With PET-OMAD-S (machine-learned potential), we obtain for CuAgZn2 (space group Fm-3m, #225) a lowest Γ-point phonon frequency excluding acoustic modes (imaginary reported as negative) of 119.5 cm⁻¹. With SOGGA, we obtain for CaMgZn2Al (space group I-4m2, #119) a lowest Γ-point phonon frequency excluding acoustic modes (imaginary reported as negative) of 107.0 cm⁻¹. Calculations on AgAu4Sn (space group F-43m, #216) with PBEsol yield a lowest Γ-point phonon frequency excluding acoustic modes (imaginary reported as negative) of -54.62 cm⁻¹. Calculations on YTiInAl (space group P4mm, #99) with PBEsol (remark: not the ground state) yield a lowest Γ-point phonon frequency excluding acoustic modes (imaginary reported as negative) of 118.7 cm⁻¹. Calculations on CsLaS2O8 (space group P-3m1, #164) with r2SCAN yield a lowest Γ-point phonon frequency excluding acoustic modes (imaginary reported as negative) of -45.69 cm⁻¹, a mean high-frequency relative permittivity of 2.333, a zero-frequency electronic refractive index (directional average) of 1.527 and an extraordinary minus ordinary refractive index of -0.020. Calculations on Cd3In (space group Pm-3m) with LDA yield a lowest Γ-point phonon frequency excluding acoustic modes (imaginary reported as negative) of 60.24 cm⁻¹. With r2SCAN, we obtain for Co2FeZn (space group P4/mmm) a lowest Γ-point phonon frequency excluding acoustic modes (imaginary reported as negative) of 117.2 cm⁻¹. With PET-OMAD-S (machine-learned potential), we obtain for PbCd3Se4 (space group Cm, #8) a lowest Γ-point phonon frequency excluding acoustic modes (imaginary reported as negative) of 28.27 cm⁻¹. With HSE06, we obtain for CuGeP2 (space group I-42d) a lowest Γ-point phonon frequency excluding acoustic modes (imaginary reported as negative) of 98.76 cm⁻¹. With PET-OMat-S (machine-learned potential), we obtain for ZnGeN2 (zinc germanium dinitride) (space group R-3m, #166) a lowest Γ-point phonon frequency excluding acoustic modes (imaginary reported as negative) of 86.34 cm⁻¹, a κ_l,avg (300 K) of 4.731 W/(m K), an in-plane (⊥ c) lattice thermal conductivity at 300 K of 5.393 W/(m K), a lattice thermal conductivity κ_L along c at 300 K of 3.406 W/(m K) and an average lattice thermal conductivity of the isotopically pure crystal at 300 K of 4.786 W/(m K). With LDA, we obtain for Cd3HgS2Te2 (space group P3m1, #156) a lowest Γ-point phonon frequency excluding acoustic modes (imaginary reported as negative) of 18.74 cm⁻¹. Calculations on Sc2Co3Ga (space group R-3m, #166) (uniaxially strained by -0.5% along [1-100]) with PBEsol yield a lowest Γ-point phonon frequency excluding acoustic modes (imaginary reported as negative) of 96.32 cm⁻¹.